Computed values

non-defect O atom near the interface of a-In2O3 with an a-HfO2 overlayer, 6.5 Å into the amorphous In2O3 from interface 1, total charge +1, reaction: O-H → H on another O, sought towards the channel's middle by HISS (remark: one path at one site in one model; the products have a lower arrangement; not checked against measurements) → reverse barrier 0.47 eV
an O vacancy near the interface of amorphous La2O3 on amorphous SiO2, 1.8 Å into the amorphous La2O3 from interface 1, total charge 0, reaction: the O vacancy + H2 → 2 H on its cations by HSE06 (remark: one path at one site in one model; the products have a lower arrangement; a lower spin state wasn't relaxed; not checked against measurements) → reverse barrier 2.70 eV
OH-terminated α-cristobalite SiO2(101), 4.9 single SiOH/nm², reaction O-Sn(NMe2)3* → O-SnH(NMe2)2* + MeN=CH2 (β-hydride elimination; following O-H* + Sn(NMe2)4 → O-Sn(NMe2)3* + HNMe2; the grafted Sn is bonded to one O of the surface), 1.63 nm² cell by r²SCAN+rVV10 (remark: not checked against measurements; other bonds change too) → reverse barrier from the adsorbed products 1.70 eV
SiO2 on Si0.75Ge0.25(001) strained to the silicon lattice, Si dangling bond (backed by two Si and one Ge, a centre of the Pb family) near the interface, 0.9 Å into the Si0.75Ge0.25 from interface 1, total charge 0, reaction: Si-H + H2O → Si-OH + H2 by HISS (remark: one path at one site in one model; an end point may not be fully relaxed; not checked against measurements) → reverse barrier 1.97 eV
•N=Si2 center near the Si3N4 interface with polar GaN surfaces, 1.8 Å into the amorphous Si3N4 from interface 2, the N face, (000-1), of GaN against Si3N4, total charge 0, reaction: among the atoms of N• + H2, a step that breaks N-H and N-H and forms N-H by r²SCAN+rVV10 (remark: one path at one site in one model; a more direct path may be much lower; more than one step, with one saddle converged; the products have a lower arrangement; not checked against measurements) → reverse barrier 0.12 eV
N dangling bond (backed by two Si) near the interface of Si2N2O on Si(001), 4.6 Å into the amorphous Si2N2O from interface 1, total charge 0, reaction: N• + H2 → N-H + H by HSE06 (remark: one path at one site in one model; not checked against measurements) → reverse barrier 0.52 eV
bare Ru(0001) facet, reaction MoCl5 → MoCl4* + Cl* (dissociative adsorption), 1.01 nm² cell by RPBE//r²SCAN+rVV10 (remark: r2SCAN+rVV10 missed its lab check on barriers; its electronic state is in doubt; other bonds change too) → reverse barrier 0.61 eV
Si(111), with one H on each top Si atom, etch step (*Si)SiCl3 + HF(g) + H2O(g) → *SiH + H2O(g) + SiCl3F(g) (HF breaking the last Si-Si back bond, with H2O as the proton's relay), 1.15 nm² cell by r²SCAN+rVV10 (remark: this method missed its lab check on barriers; a higher saddle may lie on the way; the saddle covers only a later part of the step; the saddle covers only part of the step) → reverse barrier from the adsorbed products 2.53 eV